Calculated properties

At the RPBE level, interstitial B at a Σ9 (221)[11̄0] symmetric tilt grain boundary in CsCl-prototype NiAl (0.74 nm² per solute atom) (remark: not checked against measurements) shows a minimum segregation energy over all sites, referenced to an interstitial site in bulk NiAl (negative = attractive) of -1.66 eV.
According to PBE0-D3(BJ)//ωB97X-D3(BJ), the gas-phase dissociative electron attachment e⁻ + CoCl2(C2H4) → CoCl2⁻ + C2H4 (remark: not checked against measurements) has an Eth (thermochemical, 0 K) of -1.82 eV.
At the r²SCAN+rVV10//rev-vdW-DF2 level, the reaction PO* → O* + P* on Co(0001) (remark: not checked against measurements) shows an energy of reaction with all species adsorbed separately of -0.37 eV.
According to HSE06 on r²SCAN+rVV10 geometries, zinc blende Al0.67Sc0.33N with Ca on 18.8% of the cation sites and compensating vacancies on 6.25% of the N sites (stress-free, one quasi-random Al23Sc16Ca9N45 cell) (remark: this method missed its lab check) has a calculated Eg (counting any defect levels) of 2.08 eV.
At the r²SCAN ΔSCF on r²SCAN+rVV10 geometries level, an N atom (in C6H18HfN3; bonded to 2 C and Hf; accepting an H bond from N; one of 3 alike) of the adsorbed product of the step N-H* + Hf(NMe2)4 → N-Hf(NMe2)3* + HNMe2 on TiN(111) with a complete NH monolayer at the would-be N positions (adsorption density 1.08 nm⁻²) (remark: its lab check passed, but had no case like this; an idealized termination; the product may have lower forms) shows an initial-state component of the N 1s binding energy shift with respect to the substrate line of -0.93 eV.
At the rev-vdW-DF2 on r²SCAN+rVV10 geometries level, an Cu adatom on suspended graphene with a double vacancy in which 4 of the edge carbons are substituted by N (remark: the same calculation in r2SCAN+rVV10 missed its lab check) shows an E_bind at the most favourable binding site, free-atom reference, positive when bound of 5.24 eV and a relative energy of the deepest site (zero: adatom on pristine sheet) of -4.86 eV.
At the optB88-vdW//rev-vdW-DF2 level, the reaction Ru(C2H5)Cp(CO)* → Ru(C2H5)(CO)* + (Cp)* on Ru(10-11) (remark: this method puts whole depositions too far uphill; a bond is so stretched that an adsorbate may be little more than its pieces) shows an energy of reaction with all species adsorbed separately of -0.30 eV.
According to r²SCAN+rVV10, B4 Al₀.₆₇Sc₀.₃₃N with 4.17% P occupancy of the anion site (cell and ions relaxed to zero stress, single Al₃₂Sc₁₆P₂N₄₆ SQS cell) (remark: the same calculation in HSE06 missed its lab check) has a calculated Eg (counting any defect levels) of 2.64 eV.
At the r2SCAN meta-GGA level, a Ga atom (bonded to 4 O at 1.82 to 1.91 Å) in a-In–Ga–Zn–O with cation ratio In:Ga:Zn = 1:1:2 (sample 4, generated by quenching, no defect introduced) (remark: such values missed their lab check; a learned potential made the glass) shows a C_Q (e²qQ/h) of ⁷¹Ga of 19.0 MHz and an electric field gradient asymmetry parameter of 0.44.
According to DFT (PBEsol), Si_Ti at the (131) twin boundary in C54 TiSi₂ (one antisite atom per 0.73 nm², with a the shortest axis and c the longest) (remark: not checked against measurements) has a Rice-Wang change in work of separation per antisite atom, with the antisite atom at its most stable site on either fracture surface (negative = embrittling) of -1.84 eV.
At the r2SCAN meta-GGA level, the 24 Zn atoms in InGaZnO₄ in the amorphous state (sample 3, generated by quenching, no defect introduced) (remark: such values missed their lab check; a learned potential made the glass) shows an overall mean magnitude of the ⁶⁷Zn NMR quadrupolar coupling C_Q of 21.9 MHz, a ⁶⁷Zn QCC C_Q (mean magnitude over the 14 atoms with oxygen coordination number 4) of 19.7 MHz and a ⁶⁷Zn QCC C_Q (mean magnitude over the 9 atoms with oxygen coordination number 5) of 22.1 MHz.
At the PBEsol + Boltzmann transport with a constant mean free path level, Ir₃Sn₇ [Im3̄m, No. 229] (r²SCAN geometry) (remark: the same calculation in r2SCAN missed its lab check) shows a nH(295 K) from the magnitude of the mean Hall coefficient of 0.0882 ×10²² cm⁻³ and a μH/λ at 295 K (mean free path λ in nm) of 8.11 cm² V⁻¹ s⁻¹.
According to HSE06 on r²SCAN+rVV10 geometries, a free-standing (101) film of 6 cation layers cut from polar orthorhombic (Pca21) ZrO2 (polar axis c, with 1 × (F⁻ added on the positive face and O replaced by F on the negative face) per 37 Å² cell) (remark: not checked against measurements; the k-mesh can miss a band edge) has an E_vac − E_CBM(bulk) at the positive polar face of 2.15 eV and a bulk-based EA of the negatively polarized surface of 2.95 eV.
At the DFT-LDA level, lithium- and gallium-codoped wurtzite ZnO, with 25% and 25% of cation sites occupied, respectively (cell and ions relaxed to zero stress, single Zn₂₄Li₁₂Ga₁₂O₄₈ SQS cell) (remark: not checked against measurements) shows a vL along c at constant D of 6.27 km/s.
At the HSE06 hybrid DFT level, Mn on the Si site in β-silicon nitride (charge -2, spin 5/2, about Cs symmetry, nucleus: Si with 4 N at 1.65 to 1.76 Å, 3.13 Å from the atom with the most spin, mean of 2 alike) shows a net unpaired spin inside the atomic Voronoi polyhedron of 0.014 electrons, an atomic s spin population ρs (PAW sphere) of 0.002 electrons, a p-projected spin magnetization within the atom's PAW sphere of 0.004 electrons and a d-projected spin magnetization within the atom's PAW sphere of 0.005 electrons.
At the HSE06 (partly with r²SCAN force constants) + T-matrix level, Zn on Al's site in zinc-blende AlAs [F-43m] (charge -1) (remark: not checked against measurements; the defect's scattering is probably a little low; a weak resonance can come from the cell's size) shows a ν_res for phonon scattering of 2.3 THz.
At the RPBE level, the hop of a host Si atom into an adjacent Si vacancy in hafnium disilicide (HfSi₂) [Cmcm, No. 63] (Si(4c) → Si(4c) jump between equivalent sites, d = 2.39 Å, fractional displacement (0, -0.11, -0.5), site with nearest neighbor Si at 2.39 Å) (remark: not checked against measurements) shows a migration energy Em of 0.31 eV.
At the ωB97M(2)//PBE0-D3(BJ) level, the gas-phase reaction ZrCp(NMe2)3 + H2O → ZrCp(NMe2)2(OH) + HNMe2 (remark: not checked against measurements) shows a heat of reaction at 298 K (ΔH, negative if exothermic) of -59.3 kJ/mol.
At the PBE0-D3(BJ)//ωB97X-D3(BJ) level, the gas-phase ion-pair formation e⁻ + Zr(MeCp) → Zr⁺ + MeCp⁻ + e⁻ (remark: not checked against measurements; a ground state's spin is unsure; an atom's spin-orbit lowering may be too small) shows an Eth (thermochemical, 0 K) of 9.13 eV.
According to r²SCAN+rVV10//rev-vdW-DF2, the reaction cyclo[C(CH2CH3)CH2CH2CHCH]* → EtCpH* + H* on Si-terminated CoSi2(111) (EtCpH: 1-ethylcyclopentadiene) (remark: the same calculation in rev-vdW-DF2 missed its lab check) has an activation barrier relative to the adsorbed reactant of 0.82 eV.
At the harmonic transition-state theory on rev-vdW-DF2 level, the decomposition of surface-bound WOCl₄ to surface-bound WOCl₃ and chlorine adatom on W(110) (remark: this method missed its lab check on barriers; it probably has a faster way to split; no saddle, as the path falls straight to the products) shows a common logarithm of the rate constant of the back reaction in s⁻¹ per site, at 300 °C and unit coverages of 2.5 and a log10 γ at 300 °C, γ = reaction probability per gas-surface collision of 0.0.
According to B2GP-PLYP-D3(BJ)//ωB97X-D3(BJ), the gas-phase dissociative ionization e⁻ + Hf(OtBu)2 → Hf(OtBu) + OtBu⁺ (rearranged) + 2 e⁻ (remark: not checked against measurements) has an Eth (thermochemical, 0 K) of 11.31 eV.
According to LAK on r²SCAN geometries, a Ga atom (bonded to 4 O; 2.98 Å from the defect) at interstitial H (charge +1; as a hydroxyl; nearest metals Zn at 2.4 Å, In at 2.7 Å, Ga at 2.8 Å, In at 2.8 Å and Zn at 3.0 Å) in a-In–Ga–Zn–O with cation ratio In:Ga:Zn = 5:1:3 (remark: such values missed their lab check; a learned potential made the glass) has a C_Q (e²qQ/h) of ⁷¹Ga of -13.0 MHz.
According to RPA@PBEsol//r²SCAN+rVV10, pyridine adsorbed on bare Mo(110) (coverage 0.89 per nm², intact) (remark: not checked against measurements) has an adsorption energy E_ads (negative = exothermic) of -2.60 eV.